Calculated properties

We ran transition-state theory on rev-vdW-DF2//r2SCAN+rVV10 on the reaction [C6H4N3]* + Hf(NMe2)4 → NMe2* + [C6H4N3]Hf(NMe2)3* (Hf(NMe2)4 = tetrakis(dimethylamido)hafnium) at a full inhibitor layer of benzotriazole (bound by benzotriazole + OH* → C6H4N3* + H2O; 4.2 per nm²), less one molecule per cell, on OH-terminated amorphous HfO2 (6.7 OH nm⁻²) (1.19 nm² cell, gas at 10 Pa) (remark: not checked against measurements; from a constrained structure, not a true saddle; one patch of a glass that a learned potential made; the top is only an upper limit; the top may be a constrained point on the way into the layer; the top of the way in, as none of the reaction's own was located; with estimated vibrations) and found that its log10 of the rate constant of the reaction from the adsorbed state in s⁻¹ (250 °C) is -4.3. We ran transition-state theory on ωB97M-V//r2SCAN+rVV10 on the reaction Ru(PhEt)(Et-chd) → Ru(PhEt)* + Et-chd (Ru(PhEt)(Et-chd) = (1-ethyl-1,4-cyclohexadiene)(ethylbenzene)ruthenium) at a full inhibitor layer of (dimethylamino)trimethylsilane (bound by SiMe3(NMe2) + H* → SiC3H9* + C2H7N; 2.8 per nm²), less one molecule per cell, on OH-terminated amorphous SiO2 (4.1 OH nm⁻²) (1.45 nm² cell, gas at 10 Pa) (remark: not checked against measurements; from a constrained structure, not a true saddle; one patch of a glass that a learned potential made; the constraint may raise the top; the slab has a lower form; the true top may be higher; with estimated vibrations) and found that its log10 of the rate constant of the reaction from the adsorbed state in s⁻¹ (250 °C) is -11.8.